| formula | theory | remark | computed E_g (Tauc) [eV] | refractive index at a wavelength of 633 nm |
|---|---|---|---|---|
| Hf₀.₄₄Si₀.₃₈Zr₀.₁₈O₁.₂₆₃N₀.₄₉₁ glass | r2SCAN with HSE06's shift | a learned potential made the glass | 4.117 | 2.091 |
| (HfO₂)₀.₇₁₈(La₂O₃)₀.₁₄₇(Al₂O₃)₀.₁₃₅ glass | r2SCAN with HSE06's shift | a learned potential made the glass | 5.452 | 2.010 |